Relaxed structures from a DFT study of interstitial H near the interface of Si3N4 on the polar faces of GaN

They can include metastable forms and reference structures, such as a clean host or a free molecule. Learned potentials proposed many of the starting structures, and made any amorphous part.

A periodic cell (Ga75H22N146Si50, net moment 1 μB), relaxed in r2SCAN:
293
Lattice="11.4786 0 0 -0.4415 11.4701 0 -0.2932 -0.2245 23.9293" pbc="T T T"
H 7.229 10.305 0.022
N 10.159 1.229 0.443
N 0.032 6.627 0.543
N 9.182 4.402 0.685
N 1.684 0.431 0.836
N 6.99 1.964 0.793
N 3.837 2.712 0.839
N 0.761 3.564 0.836
N 6.13 4.979 0.763
N 2.166 8.855 0.827
N 10.537 9.634 0.778
N 4.301 11.09 0.783
N 3.056 5.775 0.858
N 8.302 7.355 0.923
N 5.263 8.078 0.89
N 7.413 10.404 1.01
Ga 8.735 2.498 1.25
Ga 10.133 7.838 1.343
Ga 9.229 10.97 1.312
Ga 6.526 0.274 1.449
Ga 0.402 1.677 1.357
Ga 5.69 3.17 1.407
Ga 10.949 4.873 1.417
Ga 4.75 6.261 1.411
Ga 1.783 7.028 1.362
Ga 0.84 10.181 1.381
Ga 3.37 0.9 1.454
Ga 2.582 4.085 1.461
Ga 7.844 5.56 1.457
Ga 3.915 9.337 1.49
Ga 6.996 8.614 1.556
N 0.354 1.741 3.333
N 8.793 2.505 3.266
N 10.965 4.833 3.336
N 1.691 7.089 3.346
N 10.103 7.846 3.304
N 9.216 10.938 3.291
N 6.53 0.198 3.401
N 3.471 0.948 3.402
N 5.652 3.261 3.366
N 2.569 4.002 3.402
N 7.872 5.55 3.377
N 4.812 6.318 3.38
N 3.908 9.365 3.408
N 0.813 10.123 3.355
N 6.999 8.613 3.46
Ga 1.679 0.45 3.984
Ga 10.088 1.237 3.984
Ga 7.01 1.998 3.958
Ga 3.898 2.734 4.025
Ga 0.801 3.51 3.992
Ga 9.208 4.268 3.978
Ga 6.099 5.031 4.017
Ga 3.022 5.806 3.98
Ga -0.054 6.603 4.011
Ga 8.349 7.336 4.011
Ga 2.12 8.861 4.015
Ga 10.527 9.646 3.967
Ga 7.453 10.428 4.003
Ga 5.226 8.084 4.054
Ga 4.341 11.158 4.054
N 10.088 1.225 5.946
N 7.003 1.99 5.929
N 0.808 3.514 5.945
N 9.212 4.277 5.928
N 3.019 5.804 5.944
N 10.523 9.647 5.925
N 1.685 0.458 5.955
N 3.899 2.743 5.974
N 6.111 5.035 5.958
N -0.069 6.584 5.957
N 8.34 7.346 5.952
N 5.222 8.098 5.988
N 2.129 8.874 5.962
N 7.45 10.416 5.956
N 4.341 11.161 5.998
Ga 6.556 0.213 6.598
Ga 3.444 0.967 6.621
Ga 0.374 1.736 6.611
Ga 8.76 2.495 6.58
Ga 5.668 3.247 6.59
Ga 2.575 4.022 6.599
Ga 10.978 4.79 6.585
Ga 7.881 5.555 6.558
Ga 4.779 6.302 6.596
Ga 1.71 7.085 6.589
Ga 10.1 7.879 6.595
Ga 7 8.625 6.57
Ga 3.89 9.373 6.61
Ga 0.804 10.148 6.606
Ga 9.215 10.913 6.6
N 8.757 2.504 8.533
N 5.662 3.244 8.54
N 10.991 4.793 8.537
N 7.877 5.57 8.494
N 4.782 6.295 8.542
N 1.715 7.086 8.531
N 10.104 7.906 8.545
N 6.992 8.629 8.515
N 6.546 0.203 8.565
N 3.442 0.967 8.576
N 0.38 1.737 8.577
N 2.577 4.015 8.558
N 3.886 9.362 8.552
N 0.811 10.141 8.571
N 9.215 10.912 8.56
Ga 9.204 4.309 9.12
Ga -0.058 6.602 9.133
Ga 8.331 7.357 9.116
Ga 5.228 8.087 9.137
Ga 10.085 1.232 9.185
Ga 6.991 1.996 9.18
Ga 3.897 2.748 9.232
Ga 0.832 3.514 9.238
Ga 6.124 5.026 9.152
Ga 3.01 5.796 9.198
Ga 2.124 8.858 9.211
Ga 7.447 10.397 9.168
Ga 4.312 11.146 9.182
Ga 1.69 0.441 9.257
Ga 10.545 9.68 9.275
N 9.197 4.354 11.044
N 8.34 7.385 11.033
N 10.054 1.248 11.125
N 6.142 5.007 11.096
N 3.002 5.798 11.144
N -0.065 6.636 11.053
N 5.239 8.056 11.078
N 7.439 10.397 11.142
N 4.298 11.096 11.134
N 1.67 0.414 11.213
N 6.996 1.989 11.16
N 3.907 2.755 11.185
N 0.827 3.527 11.238
N 2.131 8.828 11.174
N 10.549 9.736 11.311
Ga 6.51 0.19 11.628
Ga 10.963 4.868 11.646
Ga 8.783 2.58 11.687
Ga 7.867 5.632 11.711
Ga 4.792 6.26 11.701
Ga 10.088 7.897 11.73
Ga 6.995 8.591 11.699
Ga 3.907 9.277 11.724
Ga 0.348 1.707 11.843
Ga 5.668 3.254 11.803
Ga 1.67 7.041 11.81
Ga 9.137 11 11.846
Ga 3.432 0.96 11.921
Ga 2.611 4.041 11.932
Ga 0.924 10.111 12.004
H 0.186 1.506 13.379
N 6.153 -0.055 13.54
N 8.97 2.963 13.535
H 5.006 10.698 13.469
N 10.795 5.199 13.582
N 8.081 5.784 13.631
N 4.989 6.151 13.596
N 9.996 7.82 13.63
N 6.981 8.301 13.596
H 4.175 1.345 13.686
N 1.395 7.097 13.735
N 5.671 3.3 13.838
N 2.979 4.268 13.805
N 4.039 8.693 13.766
N 9.028 -0.002 13.949
H -0.012 4.534 13.998
N 1.545 9.782 13.97
H 6.629 3.581 14.064
Si 9.156 4.582 14.074
Si 8.398 7.427 14.149
Si 5.494 7.63 14.202
Si 4.587 4.681 14.346
Si -0.225 6.829 14.263
H 4.128 9.563 14.304
H 0.457 2.647 14.444
Si 2.353 8.301 14.491
H 9.345 10.975 14.476
Si 5.472 1.392 14.566
Si 8.834 1.73 14.687
Si 6.995 11.181 14.687
N 0.566 3.385 15.146
N 7.222 1.382 15.187
Si 2.198 3.883 15.264
Si 0.894 10.584 15.26
N 1.528 0.79 15.512
N 9.21 4.324 15.74
N 10.668 10.636 15.684
N 10.09 1.83 15.902
N 3.395 2.705 15.853
N 5.693 7.646 15.913
N 8.47 7.856 15.859
N 4.656 0.385 15.954
N -0.385 6.78 16.015
N 6.58 10.163 15.95
N 4.707 4.83 16.09
Si 10.621 3.451 16.164
N 2.802 8.027 16.175
Si -0.105 0.798 16.279
Si 3.032 1.143 16.299
H 9.047 5.106 16.359
N 1.956 5.233 16.399
Si 7.041 8.573 16.458
Si 9.809 7.576 16.9
Si 4.372 7.902 16.914
N 1.289 10.015 16.907
Si 4.553 3.333 16.98
Si 5.255 10.835 16.961
H 6.424 2.035 17.059
Si 3.447 5.375 17.206
Si 0.504 5.736 17.152
Si -0.364 10.191 17.305
N 11.073 4.195 17.61
Si 2.507 9.147 17.615
N 4.251 9.534 17.567
N 5.708 2.346 17.718
H 6.811 6.037 17.841
N 2.58 1.34 17.937
N 10.304 8.906 17.945
N -0.149 0.31 18.006
N 9.398 6.423 18.088
N 4.06 6.676 18.11
N 6.863 0.104 18.186
N 3.506 3.983 18.199
N 7.094 8.752 18.166
H 2.017 0.609 18.345
N 0.608 6.732 18.589
H 8.736 2.126 18.668
Si 7.928 5.979 18.797
Si 2.674 2.718 18.939
Si 7.379 10.345 18.896
Si 10.062 3.872 19.049
N 9.641 2.193 19.126
Si 5.919 1.263 19.157
N 8.355 4.413 19.334
N 2.103 8.833 19.348
Si 10.363 0.674 19.425
Si 10.569 6.497 19.372
N 8.984 10.658 19.514
Si 6.503 8.108 19.73
Si 10.115 9.282 19.651
Si 4.277 6.26 19.832
Si 1.605 7.251 19.948
N 4.979 -0.079 19.955
N 1.3 3.014 19.967
N 3.816 2.286 20.123
N 10.929 4.962 20.075
N 5.43 4.888 20.171
N 2.565 5.843 20.278
N 7.502 6.844 20.253
N 9.902 7.755 20.32
N 4.896 7.906 20.283
N 6.641 9.737 20.328
N 6.404 2.462 20.373
Si 7.117 4.027 20.439
N 2.143 0.305 20.515
Si 1.124 4.639 20.615
N -0.028 9.876 20.609
Si 1.718 10.05 20.593
Si 3.777 0.727 20.799
Si 4.898 3.354 20.759
Si 4.782 9.722 20.811
N 10.99 0.926 21.139
Si 1.131 1.586 21.058
H -0.388 10.692 21.122
Si 8.698 7.358 21.475
H 0.167 8.221 21.526
N 0.706 7.356 21.567
N 3.14 9.865 21.684
Si 7.263 10.081 21.925
N 8.364 0.274 22.15
N 7.364 4.293 22.176
N 0.773 4.819 22.323
N 8.21 8.733 22.325
N 4.517 3.628 22.416
N 9.549 6.015 22.365
N 5.531 10.136 22.412
H 7.564 0.812 22.503
N 4.079 0.93 22.475
Si 9.803 1.25 22.503
N 1.676 2.292 22.54
N 10.12 3.025 22.521
H 5.496 6.114 22.562
Si -0.162 6.228 22.652
Si 8.969 4.387 22.839
Si 5.786 4.716 22.943
Si 3.428 2.397 23.048
Si 0.38 3.343 23.044
Si 4.052 10.82 22.964
H 1.932 8.629 23.734
H 10.172 9.394 23.686
H 7.953 7.287 23.842
H 5.008 7.909 23.8

A periodic cell (Ga75H22N146Si50, net moment 1 μB), relaxed in r2SCAN:
293
Lattice="11.4786 0 0 -0.4415 11.4701 0 -0.2932 -0.2245 23.9293" pbc="T T T"
H 7.199 10.317 0.017
N 10.156 1.23 0.442
N 0.03 6.625 0.544
N 9.182 4.401 0.687
N 1.681 0.433 0.828
N 6.986 1.968 0.784
N 3.835 2.713 0.842
N 0.76 3.563 0.836
N 6.129 4.982 0.764
N 3.054 5.778 0.848
N 2.162 8.858 0.818
N 10.531 9.634 0.768
N 4.301 11.092 0.787
N 8.296 7.354 0.917
N 5.256 8.078 0.88
N 7.406 10.406 1.001
Ga 8.729 2.501 1.248
Ga 10.127 7.84 1.337
Ga 9.222 10.97 1.301
Ga 6.524 0.281 1.448
Ga 0.398 1.677 1.356
Ga 5.688 3.173 1.406
Ga 10.947 4.873 1.416
Ga 4.746 6.263 1.407
Ga 1.783 7.03 1.357
Ga 0.834 10.183 1.37
Ga 3.365 0.901 1.451
Ga 2.58 4.09 1.458
Ga 7.842 5.561 1.455
Ga 6.989 8.615 1.544
Ga 3.91 9.337 1.484
N 0.344 1.75 3.324
N 8.78 2.515 3.257
N 10.955 4.839 3.33
N 1.684 7.095 3.337
N 10.092 7.851 3.295
N 0.802 10.128 3.343
N 9.204 10.944 3.277
N 6.52 0.208 3.393
N 3.461 0.956 3.396
N 5.643 3.268 3.361
N 2.56 4.013 3.396
N 7.862 5.555 3.372
N 4.803 6.323 3.375
N 6.987 8.618 3.446
N 3.898 9.369 3.399
Ga 1.667 0.457 3.971
Ga 10.074 1.246 3.968
Ga 6.999 2.006 3.955
Ga 3.889 2.745 4.016
Ga 0.793 3.52 3.984
Ga 9.199 4.276 3.974
Ga 6.089 5.038 4.015
Ga 3.013 5.815 3.978
Ga -0.061 6.609 4
Ga 8.335 7.341 4.001
Ga 5.216 8.089 4.05
Ga 2.11 8.867 4.005
Ga 10.515 9.653 3.953
Ga 7.439 10.432 3.988
Ga 4.331 11.162 4.042
N 1.667 0.474 5.937
N 10.066 1.243 5.922
N 6.987 2.001 5.922
N 0.794 3.533 5.934
N 9.197 4.29 5.923
N 3.005 5.821 5.94
N -0.079 6.594 5.941
N 8.317 7.352 5.937
N 2.114 8.886 5.949
N 10.501 9.658 5.908
N 7.425 10.423 5.934
N 3.885 2.762 5.963
N 6.095 5.045 5.955
N 5.207 8.105 5.983
N 4.325 11.169 5.981
Ga 6.539 0.221 6.584
Ga 3.432 0.982 6.591
Ga 0.352 1.755 6.582
Ga 8.742 2.509 6.574
Ga 5.654 3.257 6.587
Ga 2.56 4.041 6.592
Ga 10.962 4.806 6.58
Ga 7.864 5.564 6.556
Ga 4.765 6.312 6.598
Ga 1.694 7.101 6.585
Ga 10.08 7.88 6.566
Ga 6.985 8.636 6.564
Ga 3.875 9.383 6.6
Ga 0.787 10.161 6.582
Ga 9.185 10.932 6.569
N 6.521 0.215 8.545
N 3.434 0.991 8.536
N 0.347 1.77 8.538
N 8.732 2.522 8.526
N 5.644 3.254 8.539
N 10.971 4.817 8.531
N 7.855 5.577 8.493
N 4.766 6.304 8.547
N 1.697 7.113 8.527
N 10.077 7.895 8.503
N 6.974 8.641 8.509
N 3.869 9.374 8.541
N 0.779 10.165 8.539
N 9.166 10.944 8.515
N 2.559 4.046 8.552
Ga 9.187 4.321 9.122
Ga -0.073 6.625 9.129
Ga 8.31 7.365 9.111
Ga 5.213 8.099 9.133
Ga 1.669 0.483 9.181
Ga 10.062 1.249 9.162
Ga 6.972 1.995 9.179
Ga 3.872 2.768 9.205
Ga 0.811 3.54 9.222
Ga 6.108 5.031 9.155
Ga 2.989 5.828 9.208
Ga 2.099 8.894 9.208
Ga 10.483 9.684 9.18
Ga 7.412 10.416 9.17
Ga 4.293 11.163 9.156
N 8.315 7.376 11.028
N 1.666 0.518 11.104
N 10.042 1.267 11.105
N 9.19 4.361 11.051
N 6.124 4.993 11.11
N -0.067 6.67 11.056
N 5.226 8.061 11.075
N 10.412 9.727 11.137
N 7.378 10.415 11.143
N 4.251 11.117 11.097
N 6.977 1.976 11.154
N 3.873 2.778 11.166
N 0.814 3.572 11.215
N 2.98 5.848 11.164
N 2.091 8.91 11.175
Ga 10.957 4.902 11.644
Ga 6.439 0.177 11.715
Ga 8.764 2.582 11.687
Ga 7.857 5.63 11.719
Ga 4.784 6.264 11.712
Ga 10.067 7.92 11.702
Ga 6.984 8.6 11.697
Ga 3.896 9.298 11.705
Ga 3.411 0.971 11.799
Ga 0.337 1.749 11.806
Ga 5.644 3.223 11.761
Ga 1.655 7.136 11.826
Ga 9.099 11.013 11.797
Ga 2.585 4.083 11.921
Ga 0.719 10.232 11.875
H 0.258 1.583 13.35
H 3.525 1.004 13.383
N 8.975 2.948 13.546
N 6.095 0.016 13.565
N 10.833 5.221 13.592
N 8.118 5.779 13.637
N 5.057 6.063 13.606
N 10.027 7.839 13.615
N 7.02 8.275 13.594
N 2.956 4.282 13.808
N 1.424 7.23 13.782
N 4.149 8.606 13.766
N 9.036 -0.017 13.915
N 5.581 3.106 13.884
H 0.027 4.553 13.997
H 2.654 10.568 14.003
H 6.558 3.372 14.068
Si 9.186 4.572 14.081
Si 8.442 7.424 14.146
H 4.398 9.536 14.135
Si 5.565 7.556 14.208
Si -0.192 6.867 14.279
N 1.984 9.863 14.303
H 0.469 2.656 14.439
Si 4.567 4.628 14.367
H 9.342 10.935 14.417
Si 5.669 1.343 14.629
Si 2.551 8.247 14.591
Si 6.977 11.158 14.612
Si 8.877 1.698 14.696
N 0.574 3.382 15.156
N 7.307 1.361 15.294
Si 2.191 3.896 15.279
Si 0.965 10.574 15.405
N 1.555 0.779 15.559
N 9.235 4.308 15.746
N 10.735 10.582 15.72
N 4.692 0.461 15.927
N 10.13 1.805 15.902
N 3.392 2.734 15.858
N 5.747 7.614 15.926
N 8.508 7.862 15.858
N 6.609 10.16 15.928
N -0.364 6.789 16.031
N 4.722 4.829 16.099
Si 10.641 3.435 16.175
Si -0.085 0.768 16.301
Si 3.058 1.179 16.31
N 2.87 7.928 16.27
H 9.075 5.092 16.365
N 1.966 5.232 16.419
Si 7.076 8.578 16.449
Si 9.824 7.572 16.916
Si 5.3 10.847 16.934
Si 4.559 3.341 16.999
Si 4.455 7.883 16.962
N 1.314 9.977 17.022
H 6.457 2.069 17.094
Si 3.464 5.391 17.222
Si 0.514 5.735 17.169
Si -0.345 10.168 17.37
N 4.287 9.549 17.545
N 11.088 4.186 17.621
N 5.718 2.359 17.739
Si 2.561 9.106 17.669
H 6.834 6.022 17.841
N -0.141 0.3 18.024
N 2.625 1.34 17.951
N 10.298 8.891 17.978
N 9.417 6.412 18.099
N 6.875 0.106 18.186
N 3.512 3.991 18.213
N 4.136 6.654 18.152
N 7.106 8.753 18.164
H 2.098 0.587 18.366
N 0.628 6.728 18.61
H 8.746 2.12 18.675
Si 7.944 5.968 18.802
Si 7.388 10.344 18.899
Si 2.691 2.721 18.953
N 9.652 2.185 19.132
Si 10.075 3.865 19.059
Si 5.929 1.256 19.167
N 8.369 4.403 19.346
Si 10.37 0.668 19.441
Si 10.585 6.491 19.387
N 2.158 8.802 19.392
N 8.992 10.652 19.53
Si 6.52 8.107 19.736
Si 10.116 9.27 19.68
Si 4.308 6.244 19.866
N 4.99 -0.088 19.962
N 1.311 3.003 19.973
Si 1.628 7.232 19.978
N 3.831 2.282 20.134
N 10.944 4.953 20.084
N 5.454 4.872 20.192
N 2.588 5.826 20.297
N 7.515 6.839 20.254
N 9.917 7.742 20.342
N 4.919 7.902 20.309
N 6.652 9.737 20.331
N 6.421 2.447 20.387
Si 7.131 4.016 20.45
N 2.157 0.293 20.52
Si 1.138 4.626 20.627
N -0.009 9.866 20.613
Si 1.74 10.036 20.611
Si 3.789 0.721 20.806
Si 4.917 3.339 20.777
Si 4.797 9.715 20.827
N 11.002 0.916 21.148
Si 1.143 1.575 21.064
H -0.363 10.69 21.118
Si 8.705 7.346 21.484
H 0.186 8.212 21.54
N 0.722 7.346 21.584
N 3.155 9.861 21.704
Si 7.276 10.08 21.929
N 8.374 0.271 22.15
N 7.371 4.287 22.184
N 0.781 4.812 22.331
N 8.218 8.728 22.325
N 4.524 3.624 22.425
N 9.555 6.005 22.369
N 5.546 10.14 22.42
H 7.572 0.808 22.503
N 4.089 0.93 22.48
Si 9.809 1.247 22.509
N 1.682 2.286 22.543
N 10.125 3.02 22.52
H 5.504 6.113 22.562
Si -0.156 6.219 22.661
Si 8.975 4.38 22.844
Si 5.793 4.716 22.946
Si 0.384 3.336 23.047
Si 4.064 10.822 22.973
Si 3.433 2.396 23.053
H 1.931 8.629 23.726
H 10.164 9.391 23.676
H 7.947 7.285 23.836
H 4.997 7.906 23.789

A periodic cell (Ga75H22N146Si50, charge -1), relaxed in r2SCAN:
293
Lattice="11.4786 0 0 -0.4415 11.4701 0 -0.2932 -0.2245 23.9293" pbc="T T T"
H 7.22 10.317 0.024
N 10.159 1.224 0.449
N 0.034 6.62 0.544
N 9.183 4.395 0.687
N 1.683 0.429 0.838
N 6.991 1.962 0.792
N 3.838 2.709 0.836
N 0.762 3.558 0.836
N 6.133 4.975 0.759
N 2.165 8.853 0.825
N 10.537 9.631 0.778
N 4.302 11.087 0.786
N 3.058 5.774 0.855
N 8.302 7.351 0.923
N 5.263 8.075 0.887
N 7.413 10.403 1.011
Ga 8.735 2.494 1.254
Ga 10.134 7.834 1.343
Ga 9.229 10.968 1.315
Ga 0.401 1.674 1.363
Ga 5.691 3.169 1.406
Ga 10.95 4.868 1.418
Ga 4.753 6.258 1.408
Ga 1.784 7.025 1.362
Ga 0.839 10.18 1.382
Ga 6.525 0.274 1.453
Ga 3.37 0.898 1.454
Ga 2.584 4.083 1.459
Ga 7.845 5.556 1.456
Ga 3.915 9.334 1.49
Ga 6.997 8.613 1.553
N 0.351 1.744 3.335
N 8.791 2.508 3.266
N 10.964 4.835 3.335
N 1.69 7.091 3.343
N 10.104 7.848 3.302
N 9.215 10.94 3.291
N 6.529 0.203 3.401
N 3.47 0.952 3.401
N 5.651 3.265 3.363
N 2.568 4.006 3.399
N 7.872 5.553 3.375
N 4.812 6.321 3.377
N 3.906 9.368 3.405
N 0.811 10.125 3.354
N 6.999 8.617 3.455
Ga 1.678 0.453 3.987
Ga 10.085 1.241 3.99
Ga 7.007 2.003 3.964
Ga 3.898 2.74 4.026
Ga 0.801 3.514 3.996
Ga 9.208 4.27 3.982
Ga 6.098 5.034 4.02
Ga 3.021 5.81 3.981
Ga -0.055 6.605 4.014
Ga 8.348 7.34 4.012
Ga 2.119 8.864 4.016
Ga 10.525 9.649 3.97
Ga 7.451 10.432 4.006
Ga 5.226 8.089 4.053
Ga 4.339 11.162 4.055
N 10.081 1.235 5.947
N 6.999 2.001 5.928
N 0.806 3.524 5.945
N 9.211 4.283 5.928
N 3.015 5.814 5.94
N 8.338 7.357 5.947
N 10.519 9.655 5.923
N 1.681 0.466 5.953
N 3.899 2.755 5.97
N 6.109 5.045 5.958
N -0.071 6.592 5.956
N 5.221 8.112 5.981
N 2.128 8.882 5.958
N 7.447 10.427 5.953
N 4.338 11.172 5.992
Ga 6.553 0.224 6.605
Ga 3.442 0.98 6.621
Ga 0.369 1.746 6.612
Ga 8.752 2.503 6.593
Ga 5.666 3.256 6.604
Ga 2.575 4.032 6.606
Ga 10.975 4.798 6.594
Ga 7.882 5.566 6.56
Ga 4.776 6.318 6.595
Ga 1.708 7.095 6.595
Ga 10.097 7.887 6.601
Ga 6.998 8.637 6.577
Ga 3.888 9.386 6.612
Ga 0.802 10.154 6.608
Ga 9.21 10.921 6.608
N 8.741 2.513 8.541
N 5.66 3.262 8.547
N 10.987 4.804 8.541
N 7.884 5.588 8.487
N 4.774 6.326 8.528
N 1.711 7.103 8.532
N 10.103 7.916 8.544
N 6.992 8.648 8.514
N 3.883 9.384 8.545
N 6.54 0.22 8.558
N 3.436 0.989 8.565
N 0.37 1.751 8.569
N 2.577 4.03 8.557
N 0.806 10.146 8.563
N 9.21 10.924 8.56
Ga 9.197 4.316 9.133
Ga 6.12 5.06 9.142
Ga -0.058 6.615 9.143
Ga 8.328 7.375 9.125
Ga 5.226 8.115 9.147
Ga 1.681 0.451 9.236
Ga 10.074 1.246 9.193
Ga 6.973 2.001 9.224
Ga 3.898 2.764 9.249
Ga 0.832 3.526 9.244
Ga 3.01 5.814 9.201
Ga 2.13 8.876 9.226
Ga 7.435 10.421 9.189
Ga 4.31 11.169 9.185
Ga 10.54 9.691 9.281
N 8.345 7.41 11.04
N 10.046 1.261 11.125
N 9.191 4.355 11.055
N 6.136 5.079 11.053
N 3.005 5.816 11.135
N -0.06 6.646 11.061
N 5.242 8.113 11.077
N 7.427 10.426 11.142
N 4.267 11.14 11.11
N 1.653 0.42 11.165
N 6.966 1.989 11.191
N 3.903 2.762 11.198
N 0.829 3.537 11.235
N 2.147 8.852 11.182
N 10.545 9.745 11.306
Ga 8.753 2.575 11.709
Ga 10.962 4.873 11.653
Ga 7.861 5.651 11.697
Ga 4.792 6.318 11.707
Ga 10.094 7.908 11.742
Ga 7 8.627 11.711
Ga 6.46 0.173 11.755
Ga 3.408 0.966 11.847
Ga 0.344 1.71 11.827
Ga 5.673 3.321 11.844
Ga 1.684 7.061 11.82
Ga 3.93 9.342 11.771
Ga 2.618 4.061 11.94
Ga 9.127 11.011 11.856
Ga 0.917 10.125 11.993
H 3.194 0.814 13.368
H 0.245 1.482 13.365
N 8.995 2.926 13.556
N 10.806 5.195 13.587
N 8.097 5.78 13.621
N 4.846 6.34 13.603
N 10.008 7.818 13.643
N 7.016 8.339 13.617
N 5.712 11.159 13.563
N 5.785 3.752 13.682
N 1.415 7.12 13.742
N 2.97 4.301 13.803
H 6.646 4.285 13.801
N 4.033 8.82 13.772
N 9.084 -0.062 13.912
H 4.75 1.888 13.952
H -0.001 4.526 14
N 1.508 9.79 13.968
Si 9.161 4.557 14.074
H 4.182 9.776 14.123
Si 8.409 7.418 14.157
Si 5.468 7.759 14.204
Si 4.586 4.802 14.297
Si -0.203 6.828 14.268
H 0.464 2.626 14.446
H 9.408 10.941 14.45
Si 2.385 8.343 14.482
Si 5.589 0.964 14.635
Si 7.046 11.001 14.605
Si 8.814 1.667 14.688
N 0.571 3.366 15.145
N 7.248 1.24 15.212
Si 2.212 3.866 15.255
Si 0.881 10.573 15.273
N 1.51 0.774 15.549
N 9.219 4.319 15.741
N 10.661 10.612 15.714
N 3.381 2.676 15.845
N 10.08 1.804 15.91
N 5.698 7.644 15.916
N 8.482 7.81 15.877
N 4.638 0.267 15.991
N -0.371 6.765 16.024
N 6.655 10.119 16.003
N 4.68 4.843 16.068
Si 10.62 3.426 16.153
N 2.816 8.03 16.176
Si -0.117 0.778 16.302
Si 3.033 1.12 16.305
H 9.073 5.108 16.355
N 1.953 5.208 16.411
Si 7.06 8.527 16.488
Si 4.567 3.319 16.918
Si 9.826 7.554 16.909
Si 4.379 7.873 16.92
N 1.298 9.997 16.921
H 6.416 1.978 17.02
Si 5.288 10.758 16.988
Si 3.449 5.35 17.207
Si 0.507 5.71 17.155
Si -0.352 10.171 17.326
N 11.068 4.168 17.61
Si 2.524 9.128 17.618
N 4.277 9.482 17.623
N 5.707 2.31 17.68
H 6.815 6.022 17.853
N -0.144 0.288 18.031
N 2.607 1.303 17.952
N 10.317 8.883 17.964
N 9.407 6.405 18.101
N 4.056 6.652 18.119
N 6.87 0.07 18.204
N 3.535 3.951 18.186
N 7.112 8.707 18.198
H 2.033 0.578 18.354
H 8.756 2.097 18.63
N 0.612 6.705 18.599
Si 7.936 5.963 18.804
Si 2.692 2.698 18.926
Si 7.389 10.312 18.907
Si 10.063 3.848 19.046
Si 5.922 1.247 19.137
N 9.635 2.168 19.138
N 8.358 4.394 19.335
Si 10.362 0.652 19.438
Si 10.575 6.473 19.382
N 2.104 8.813 19.358
N 8.989 10.631 19.535
Si 10.123 9.259 19.665
Si 4.278 6.24 19.832
Si 6.507 8.079 19.753
Si 1.611 7.23 19.95
N 4.982 -0.092 19.96
N 1.308 2.995 19.958
N 3.809 2.275 20.137
N 10.929 4.934 20.08
N 5.436 4.873 20.176
N 2.568 5.818 20.283
N 7.508 6.816 20.273
N 9.911 7.732 20.333
N 4.899 7.879 20.303
N 6.642 9.713 20.341
N 6.4 2.447 20.358
Si 7.119 4.008 20.434
N 2.146 0.285 20.525
Si 1.129 4.616 20.61
N -0.023 9.855 20.63
Si 1.723 10.03 20.601
Si 3.78 0.714 20.799
Si 4.9 3.34 20.754
Si 4.786 9.707 20.813
N 10.994 0.912 21.148
Si 1.137 1.573 21.053
H -0.382 10.674 21.137
Si 8.705 7.338 21.483
H 0.18 8.205 21.534
N 0.715 7.337 21.574
N 3.145 9.848 21.693
Si 7.267 10.062 21.933
N 8.37 0.256 22.159
N 7.369 4.27 22.175
N 0.777 4.802 22.323
N 8.215 8.714 22.334
N 4.524 3.615 22.415
N 9.554 5.996 22.372
N 5.536 10.123 22.421
H 7.569 0.794 22.512
N 4.082 0.918 22.478
Si 9.808 1.238 22.506
N 1.678 2.279 22.539
N 10.122 3.011 22.526
H 5.506 6.103 22.557
Si -0.155 6.211 22.653
Si 8.972 4.371 22.839
Si 5.792 4.704 22.937
Si 3.432 2.388 23.044
Si 0.383 3.329 23.044
Si 4.056 10.809 22.966
H 1.932 8.627 23.733
H 10.17 9.39 23.686
H 7.954 7.288 23.842
H 5.007 7.909 23.796
